SnTi<sub>2</sub>ScN (space group P4/mmm), 119Sn Mössbauer resonance | r²SCAN | isomer shift against CaSnO3 or SnO2 (Sn) 1.57 mm/s | quadrupole splitting (Sn) -0.28 mm/s | field gradient Vzz (Sn) 3.31 ×10²¹ V/m² | field gradient's asymmetry (Sn) 0.23
W<sub>2</sub>ScTlO<sub>8</sub> (space group C2/c) | r²SCAN | nearest neighbours (W–O) 1.80 Å | nearest neighbours (Sc–O) 2.12 Å | nearest neighbours (Tl–O) 2.73 Å
Ag<sub>3</sub>Mg<sub>2</sub>Y<sub>3</sub> (space group Immm) | r²SCAN | states at the Fermi level 0.52 per eV per atom
CsGaUS4 (space group P21/m) | r²SCAN+rVV10 | magnetic moment 0.00 μB per atom
C<sub>16</sub>H<sub>18</sub>O<sub>8</sub>Zn (space group C2) | r²SCAN+rVV10 shifted to the HSE06 gap | refractive index at 589 nm (nearly perpendicular to the ab plane) 1.68 | refractive index at 589 nm (along b) 1.74 | refractive index at 589 nm (at 3° from a) 1.85
Bi<sub>6</sub>AtO<sub>12</sub> (space group R-3) | HSE | calculated least direct gap 1.20 eV | calculated band gap with spin-orbit coupling 0.91 eV
IrSr<sub>2</sub>Ge<sub>2</sub> (space group C2/m) | r²SCAN | interband ε2 (0.5 eV) 51 | interband ε2 (0.75 eV) 25 | interband ε2 (1 eV) 14 | interband ε2 (1.25 eV) 13 | interband ε2 (1.5 eV) 14 | interband ε2 (2 eV) 11
TlPd<sub>6</sub>Ti (space group P4/mmm) | r²SCAN | unscreened plasma energy of free electrons 3.36 eV | least unscreened plasma energy over polarisations 2.72 eV | sunlight absorbed by an opaque piece 37 % | daylight through a 10 nm film 11 % | width of hyperbolic range 0.00 eV | mean interband ε2 from 800 to 2500 nm 37